Computed values

1. V3Mo2Ru in Cmmm: DFT (r2SCAN) energy of formation -0.3 eV/atom
2. SrMgPd2Ga in I-4m2, (100) surface, 8.4 Å film: r²SCAN+SOC surface energy 1.0 J/m2
3. GaAl2N3 in C2/m, neutral antisite Ga on the Al sublattice (site 2 of 2), 48-atom cell, from the pure elements: DFT-PBEsol (remark: doubtful: the cell isn't fully relaxed) defect formation energy 2.5 eV
4. Co2PdNi5 in R3m, (11-20) surface, 5.0 Å film: DFT-PBEsol density of states within about 0.2 eV of the Fermi level 1.653 states/eV per atom, spin polarisation near the Fermi level -78.56 %, largest spin moment on one atom 1.964 μB
5. Cd4OF6 in P4_2/nmc, Cl on the F site (site 1 of 2), 1 in 24: DFT (LDA) (remark: doubtful: it includes the strain energy of another functional's geometry) substitution energy 2.5 eV
6. Sc2Ta3C4 in C2/m: DFT (r2SCAN) energy of formation -0.9 eV/atom
7. ordered Sn0.125Ge0.875 in C2/m, neutral interstitial Ge, 32-atom cell, Ge-rich: DFT-PBEsol defect formation energy 2.7 eV
8. La2MnRh4Ge3 in P-4m2, neutral Mn-on-La antisite, 30-atom cell: DFT-PBEsol (remark: not the ground state) density of states within about 0.4 eV of the Fermi level 0.631 states/eV per atom, spin polarisation near the Fermi level -11.11 %, net spin moment of the cell 15.24 μB, largest spin moment on one atom 4.242 μB
9. ordered Hf0.5Ti0.5Ir2Ga in Cmmm: r²SCAN+SOC energy of formation -0.8 eV/atom
10. Hf6O in R-3, neutral H interstitial, 28-atom cell: DFT (r2SCAN) density of states within about 0.4 eV of the Fermi level 0.537 states/eV per atom
11. NbWMo4 in Cmm2, (100) surface plane, 4.7 Å film: r²SCAN+SOC calculated band gap 0.0 eV
12. VW2CN2 in P3m1, neutral C vacancy, 24-atom cell, from the pure elements: rSCAN (remark: doubtful: it includes the strain energy of another functional's geometry) defect formation energy 2.4 eV
13. Hf4Se in I-42d: MACE-MPA-0 (machine-learned potential) (remark: without LO-TO splitting) top optical phonon 184 cm-1
14. Ta2W3MoN6 in P3m1, neutral Mo vacancy, 48-atom cell, from the pure elements: hybrid DFT (HSE06) (remark: doubtful: it includes the strain energy of another functional's geometry) defect formation energy -0.1 eV
15. ZrSn2Se6, sheet: DFT-PBEsol calculated widest gap near the Fermi level 0.228 eV, calculated gap between filled and empty levels 0.228 eV
16. Sb4O2S2TeSe in Cm: r²SCAN+D3(BJ) density 5.522 g/cm³, mean distance to the nearest neighbour 2.331 Å, lattice constant a 11.52 Å, lattice constant b 4.094 Å, lattice constant c 10.37 Å, β of the conventional cell 103.7 °